First-principles data

orthorhombic ScAlN2(010) [wurtzite (10-10)]/cubic GaN(100) junction
functional: r2SCAN+rVV10 with HSE06 band edges
valence offset (film less substrate): 0.24 eV
conduction offset (film less substrate): 1.45 eV

P4mm PbTiO3(100) on I4/mmm KrF2(101)
functional: r2SCAN+rVV10 with HSE06 band edges
valence offset (film less substrate): 1.30 eV
conduction offset (film less substrate): -0.49 eV

layered hexagonal MgMoN2(10-12)/tetragonal K2MgH4(001) junction
functional: r2SCAN+rVV10 with HSE06 band edges
valence offset (film less substrate): 0.57 eV
conduction offset (film less substrate): -2.75 eV

matlockite-type BaHBr(101)/cubic ZnSe(110) junction
functional: r2SCAN+rVV10 with HSE06 band edges
valence offset (film less substrate): -1.23 eV
conduction offset (film less substrate): 0.51 eV

I41/amd TiO2(112) on Pnma Sr2Sn(001)
functional: r2SCAN+rVV10 with HSE06 band edges
valence offset (film less substrate): -3.70 eV
conduction offset (film less substrate): -0.63 eV

cubic Mg2Ge(110)/cubic La2O3(110) junction
functional: r2SCAN+rVV10 with HSE06 band edges
valence offset (film less substrate): 3.46 eV
conduction offset (film less substrate): -1.03 eV

Fd-3m La2Hf2O7(110) on I-42d ZnGeP2(110)
functional: r2SCAN+rVV10 with HSE06 band edges
valence offset (film less substrate): -2.77 eV
conduction offset (film less substrate): 1.27 eV

orthorhombic SrCaSn(001)/chalcopyrite MgGeP2(110) junction
functional: r2SCAN+rVV10 with HSE06 band edges
valence offset (film less substrate): 1.64 eV
conduction offset (film less substrate): 0.17 eV

trigonal CaCd2As2(0001)/trigonal HfS2(0001) junction
functional: r2SCAN+rVV10 with HSE06 band edges
valence offset (film less substrate): 1.51 eV
conduction offset (film less substrate): 0.57 eV

I-42d CuAlTe2(110) on F-43m AlSb(110)
functional: HSE06
valence offset (film less substrate): -0.28 eV

post-perovskite CaPtO3(110)/rhombohedral Sr3P2O8(01-12) junction
functional: r2SCAN+rVV10 with HSE06 band edges
valence offset (film less substrate): 2.90 eV
conduction offset (film less substrate): -1.52 eV

C2/m Ga4GeO8(001) on Pbam PbZrO3(001)
functional: r2SCAN+rVV10 with HSE06 band edges
valence offset (film less substrate): -0.86 eV
conduction offset (film less substrate): -0.14 eV